## AlAu5Cu2 in #55
r2SCAN results
mean ε2 over 800–2500 nm (interband only, no Drude term): 35

## KS4Sn in #14
r²SCAN+rVV10 results
average Bader charge of K: 0.85 e
average Bader charge of Sn: 1.64 e
average Bader charge of S: -0.62 e

## Ga2Mg3Ni2 in #57
r2SCAN results
ΔHf: -0.30 eV/atom

## BaPo3Sr2 in #164
r²SCAN+rVV10 results
cell volume per atom: 41.5 A^3/atom